Simulation summary

HSE06 run on Th(C2O4)2·2H2O(100) surface (C2/c), outermost layer H, subsurface H, a half layer of O and O, from the bulk band edges finished: E_vac − E_VBM = 7.63 eV
r2SCAN run on defect chalcopyrite Ga2S4Zn(110) surface, outermost layer a half layer of GaS2, subsurface ZnGaS2, from the bulk band edges finished: E_vac − E_VBM = 7.03 eV
HSE06 run on Ag2HgSiTe4 (I-42m), (001) surface, ending in half a plane of Ag over 2 Te, from the bulk band edges finished: E_vac − E_VBM = 4.97 eV
r2SCAN+U run on Ca2Fe3O8(-111) surface (P-1), outermost layer O, subsurface O and O, from the bulk band edges finished: E_vac − E_VBM = 6.57 eV
HSE06 run on Ba2CaO6W(110) surface (I4/m), outermost layer O, subsurface CaWO2, from the bulk band edges finished: E_vac − E_VBM = 6.53 eV
r2SCAN+U run on KNiPO4·H2O(110) surface (Pmn21), outermost layer H (out of KH), subsurface O, H, O, K (out of KH) and Ni, from the bulk band edges finished: E_vac − E_VBM = 6.01 eV
HSE06 run on ZrSe3 (P21/m), (100) surface, ending in Se over Se and Zr, from the bulk band edges finished: E_vac − E_VBM = 5.43 eV
HSE06 run on α-P4Ru(001) surface, outermost layer a half layer of P, subsurface P, from the bulk band edges finished: E_vac − E_VBM = 5.64 eV
r2SCAN run on LaO7TaY2(110) surface (Cmcm), outermost layer a half layer of O, subsurface 3 O, from the bulk band edges finished: E_vac − E_VBM = 7.20 eV
r2SCAN run on LiO4Re(01-1) surface (P-1), outermost layer O, subsurface 2 O, from the bulk band edges finished: E_vac − E_VBM = 8.22 eV
r2SCAN run on GeO4Th(101) surface (I41/a), outermost layer O, subsurface Ge, from the bulk band edges finished: E_vac − E_VBM = 7.71 eV
r2SCAN+rVV10 run on Ba4TeSe2S (Imma), (110) surface, ending in Ba4TeSe2S over Ba4TeSe2S, from the bulk band edges finished: E_vac − E_VBM = 4.57 eV
HSE06 run on As5Te7I (Cm), (20-1) surface, ending in Te over Te and As, from the bulk band edges finished: E_vac − E_VBM = 4.77 eV
r2SCAN run on La2Mo3O12 (C2/c), (010) surface, ending in 2 O over 4 O, from the bulk band edges finished: E_vac − E_VBM = 8.08 eV
HSE06 run on GaS9Y5(010) surface (P-1), outermost layer Y, subsurface Ga, from the bulk band edges finished: E_vac − E_VBM = 5.20 eV
HSE06 run on F4O5Sr3Ti2(101) surface (I4/mmm), outermost layer F, subsurface Sr, from the bulk band edges finished: E_vac − E_VBM = 6.03 eV
HSE06 run on Sr3AlHO4 (I4/mcm), (100) surface, ending in Sr over 2 O, from the bulk band edges finished: E_vac − E_VBM = 4.72 eV
HSE06 run on F22Sr5Zr3(001) surface (P21212), outermost layer Sr, subsurface Sr and 2 F, from the bulk band edges finished: E_vac − E_VBM = 9.25 eV
HSE06 run on C9H7NaO7(010) surface (P-1), outermost layer H, subsurface O, from the bulk band edges finished: E_vac − E_VBM = 6.49 eV
HSE06 run on K2NdP2S7(10-3) surface (P21/c), outermost layer a half layer of S, subsurface a half layer of K4S8, a half layer of S and P, from the bulk band edges (remark: 4f levels left out) finished: E_vac − E_VBM = 6.15 eV
HSE06 run on laihunite (Fe3O8Si2), (100)-oriented surface, outermost layer O, subsurface FeSiO2, from the bulk band edges finished: E_vac − E_VBM = 7.07 eV
r2SCAN run on LaO6SbTi(11-20) surface (P312), outermost layer 2 O, subsurface O, from the bulk band edges finished: E_vac − E_VBM = 7.53 eV
HSE06 run on BaFO3P(10-1) surface (P21/c), outermost layer OF, subsurface F, from the bulk band edges finished: E_vac − E_VBM = 7.71 eV
HSE06 run on O4Rb2Ru(001) surface (Pnma), outermost layer Rb, subsurface 2 O, from the bulk band edges finished: E_vac − E_VBM = 4.52 eV
r2SCAN run on CuMgZnF6 (P42nm), (001) surface, ending in CuF2 over MgF2, from the bulk band edges finished: E_vac − E_VBM = 5.94 eV
r2SCAN+U run on AgC2NiO6(22-1) surface (C2/c), outermost layer O, subsurface O and 2 O, from the bulk band edges finished: E_vac − E_VBM = 6.62 eV
HSE06 run on C10H8N6Se2Zn (Cmce), (001) surface, ending in Se over 2 H, C2N2 (out of C2N3), C, C4H4, C2N3, 2 H and Zn, from the bulk band edges finished: E_vac − E_VBM = 6.76 eV
HSE06 run on I10RuY6(011) surface (P-1), outermost layer I, subsurface I, I, Y, Y and Y, from the bulk band edges finished: E_vac − E_VBM = 4.30 eV
HSE06 run on CdHgSSe(01-18) surface (R3m), outermost layer CdHgSSe, subsurface CdHgSSe, from the bulk band edges finished: E_vac − E_VBM = 5.82 eV
HSE06 run on Ba2CaH6O16P4(011) surface (P21/c), outermost layer BaHO2, subsurface HO, from the bulk band edges finished: E_vac − E_VBM = 7.93 eV
r2SCAN+rVV10 run on C3H12NNaO8P2 (P-1), (001) surface, ending in H over O (out of HO), H (out of HO), HO and 2 H, from the bulk band edges finished: E_vac − E_VBM = 5.47 eV
r2SCAN+rVV10 run on C28H24CoN4O10(101) surface (P-1), outermost layer H, subsurface H2O (out of H3O), H2O (out of H2ON), CON (out of C2ON), C, CH (out of CH2O) and C, from the bulk band edges finished: E_vac − E_VBM = 5.11 eV